{"formula": "WTi3C4", "sg": "R-3m", "case": "neutral C vacancy (next to 3 Ti and 3 W), 32-atom cell, from the pure elements", "xc": "DFT (PBE)", "energy of formation [eV]": 0.08}
{"formula": "TaNbS2Se2", "case": "neutral Se-on-S antisite in a sheet, 36-atom cell", "xc": "DFT (PBE)", "density of states within about 0.4 eV of the Fermi energy [states/eV per atom]": 0.492}